First-principles data

Y2TaNbO8 (#1) by DFT-LDA (remark: doubtful: it includes the strain energy of another functional's geometry) => mixing enthalpy with respect to P21 YNbO4 and P21 YTaO4 0.117 meV/atom